Computed values

compound  space group  functional  average interband contribution to Im(ε) in the 800–2500 nm range
HfZr6Ti  Amm2  r2SCAN meta-GGA  45